Computed values

Crystal, Symmetry, System, Functional, Result, experimental value
RbFeF4, #57, -, r²SCAN+rVV10, mass density 4.04 g cm⁻³; E_compound − E_competing phases -11 meV atom⁻¹; atomization energy per atom 4.40 eV per atom, -
Hf4WOsSb2, I4/mcm, no spin, DFT-PBE, mass density 13.59 g cm⁻³; atomization energy per atom 6.30 eV per atom; density of states at the Fermi energy 0.90 per eV per atom, -
MnRh2H, #62, -, DFT (r2SCAN), mass density 9.85 g cm⁻³; E_compound − E_competing phases -11 meV atom⁻¹; atomization energy per atom 4.35 eV per atom; density of states at the Fermi energy 0.68 per eV per atom, -
SmS2, #14, -, r²SCAN+rVV10, mass density 5.65 g cm⁻³; E_compound − E_competing phases -1 meV atom⁻¹, SmS2 (cubic): density 5.66 g/cm³